According to r²SCAN, monoclinic Ga₂Zn₃Y₂ in C2/m (remark: metallic, and in good metals electrons carry most of the heat) has a bulk-to-shear modulus ratio of 1.56, a longitudinal speed of sound of 4.84 km s⁻¹, a transverse sound velocity of 2.85 km s⁻¹, a mean acoustic wave velocity of 3.16 km s⁻¹, a Debye temperature of 352 K and a minimal lattice thermal conductivity (k_min) of 0.82 W m⁻¹ K⁻¹.
According to r2SCAN+rVV10, monoclinic C₉H₈MnO₆ in P2₁ has a bulk-to-shear modulus ratio of 1.87, a longitudinal speed of sound of 4.18 km s⁻¹, a transverse sound velocity of 2.34 km s⁻¹, a mean acoustic wave velocity of 2.60 km s⁻¹, a Debye temperature of 367 K and a minimal lattice thermal conductivity (k_min) of 1.1 W m⁻¹ K⁻¹.
According to r²SCAN, ZrTi2Ni3PdAs4 in Pm (remark: metallic, and in good metals electrons carry most of the heat) has a bulk-to-shear modulus ratio of 2.15, a longitudinal speed of sound of 5.62 km s⁻¹, a transverse sound velocity of 3.01 km s⁻¹, a mean acoustic wave velocity of 3.37 km s⁻¹, a Debye temperature of 401 K and a minimal lattice thermal conductivity (k_min) of 1.0 W m⁻¹ K⁻¹.
At the r²SCAN level, Sc2Te in Pnma (remark: metallic, and in good metals electrons carry most of the heat) shows a bulk-to-shear modulus ratio of 1.71, a longitudinal speed of sound of 5.04 km s⁻¹, a transverse sound velocity of 2.89 km s⁻¹, a mean acoustic wave velocity of 3.21 km s⁻¹, a Debye temperature of 333 K and a minimal lattice thermal conductivity (k_min) of 0.73 W m⁻¹ K⁻¹.
At the r2SCAN+U level, Co3O2F4 in P21/c shows a bulk-to-shear modulus ratio of 2.62, a longitudinal speed of sound of 6.59 km s⁻¹, a transverse sound velocity of 3.31 km s⁻¹, a mean acoustic wave velocity of 3.72 km s⁻¹, a Debye temperature of 501 K and a minimal lattice thermal conductivity (k_min) of 1.5 W m⁻¹ K⁻¹.
According to r²SCAN, monoclinic Pd₃Sc₂Ge₂ in C2/m (remark: metallic, and in good metals electrons carry most of the heat) has a bulk-to-shear modulus ratio of 2.67, a longitudinal speed of sound of 4.89 km s⁻¹, a transverse sound velocity of 2.45 km s⁻¹, a mean acoustic wave velocity of 2.74 km s⁻¹, a Debye temperature of 318 K and a minimal lattice thermal conductivity (k_min) of 0.82 W m⁻¹ K⁻¹.
According to r2SCAN+rVV10, monoclinic LaAsSe in P2₁/m (remark: metallic, and in good metals electrons carry most of the heat) has a bulk-to-shear modulus ratio of 1.65, a longitudinal speed of sound of 4.52 km s⁻¹, a transverse sound velocity of 2.62 km s⁻¹, a mean acoustic wave velocity of 2.90 km s⁻¹, a Debye temperature of 294 K and a minimal lattice thermal conductivity (k_min) of 0.63 W m⁻¹ K⁻¹.
According to r²SCAN, orthorhombic Sn₆GaMg₅ in Cmmm (remark: metallic, and in good metals electrons carry most of the heat) has a bulk-to-shear modulus ratio of 5.38, a longitudinal speed of sound of 3.43 km s⁻¹, a transverse sound velocity of 1.33 km s⁻¹, a mean acoustic wave velocity of 1.50 km s⁻¹, a Debye temperature of 156 K and a minimal lattice thermal conductivity (k_min) of 0.41 W m⁻¹ K⁻¹.
At the r²SCAN level, monoclinic CdCa₂TeO₆ in P2₁/c shows a bulk-to-shear modulus ratio of 2.32, a longitudinal speed of sound of 6.24 km s⁻¹, a transverse sound velocity of 3.26 km s⁻¹, a mean acoustic wave velocity of 3.65 km s⁻¹, a Debye temperature of 465 K and a minimal lattice thermal conductivity (k_min) of 1.3 W m⁻¹ K⁻¹.
According to r²SCAN, cubic InZn₄Mg in F4̄3m (remark: metallic, and in good metals electrons carry most of the heat) has a bulk-to-shear modulus ratio of 12.4, a longitudinal speed of sound of 3.42 km s⁻¹, a transverse sound velocity of 0.92 km s⁻¹, a mean acoustic wave velocity of 1.05 km s⁻¹, a Debye temperature of 122 K and a minimal lattice thermal conductivity (k_min) of 0.44 W m⁻¹ K⁻¹.
According to r²SCAN, monoclinic RuLa₂BaO₇ in P2₁/c has a bulk-to-shear modulus ratio of 1.90, a longitudinal speed of sound of 5.07 km s⁻¹, a transverse sound velocity of 2.82 km s⁻¹, a mean acoustic wave velocity of 3.14 km s⁻¹, a Debye temperature of 385 K and a minimal lattice thermal conductivity (k_min) of 1.0 W m⁻¹ K⁻¹.
According to r²SCAN, CuWO4 in P21/c has a bulk-to-shear modulus ratio of 2.13, a longitudinal speed of sound of 6.27 km s⁻¹, a transverse sound velocity of 3.37 km s⁻¹, a mean acoustic wave velocity of 3.76 km s⁻¹, a Debye temperature of 504 K and a minimal lattice thermal conductivity (k_min) of 1.5 W m⁻¹ K⁻¹.